Calculated properties

Calculations on intermetallic VRuPtAu [Pmmm, No. 47] with GGA-PBEsol yield a DOS near E<sub>F</sub> (about ±0.2 eV) of 0.992 states/eV per atom, an average v<sub>F</sub> of 2.726 10⁵ m/s, a spin polarisation near the Fermi level of 48.01 %, a Voigt–Reuss–Hill shear modulus of 120.8 GPa, a Young's modulus (Voigt–Reuss–Hill average) of 313.1 GPa and a maximum spin magnetic moment on a single atom of 0.849 μ_B.

With HSE12s, we obtain for the copper germanide Cu<sub>7</sub>Ge [Fm-3m, No. 225] (remark: doubtful: the k-mesh, or the interpolation on it, may be too coarse) a DOS near E<sub>F</sub> (about ±0.2 eV) of 0.233 states/eV per atom.

Calculations on intermetallic CaZnBi [I4/mmm, No. 139] with TPSS yield a DOS near E<sub>F</sub> (about ±0.2 eV) of 0.289 states/eV per atom.

Calculations on TaTi3C2 [Pm] with HSEsol yield a DOS near E<sub>F</sub> (about ±0.2 eV) of 0.467 states/eV per atom.

Calculations on intermetallic CaLa<sub>2</sub>Hg<sub>3</sub> [P4/mmm, No. 123] with DFT-LDA yield a DOS near E<sub>F</sub> (about ±0.2 eV) of 1.010 states/eV per atom.

Calculations on Ti3Ga [Pmmn] with HSE yield a DOS near E<sub>F</sub> (about ±0.2 eV) of 0.486 states/eV per atom.

Calculations on the barium lanthanum selenide BaLa<sub>2</sub>Se<sub>3</sub> [P-3m1, No. 164] (+3.6% shear strain between [11-20] and [0001]) with HSE yield a DOS near E<sub>F</sub> (about ±0.2 eV) of 0.313 states/eV per atom, an E<sub>strained</sub> − E<sub>unstrained</sub> of 5.811 meV per atom and a shear component of the stress tensor of 1.703 GPa.

Calculations on intermetallic Zr<sub>2</sub>AuZn [I4/mmm, No. 139] with r²SCAN yield a DOS near E<sub>F</sub> (about ±0.2 eV) of 0.940 states/eV per atom, an average v<sub>F</sub> of 4.658 10⁵ m/s, a c-axis Drude plasma frequency of 5.067 eV, an orientation-averaged ρλ product of 7.681 10⁻¹⁶ Ω m², an in-plane ρλ product of 6.572 10⁻¹⁶ Ω m² and a ρ<sub>0λ</sub> along c of 11.60 10⁻¹⁶ Ω m².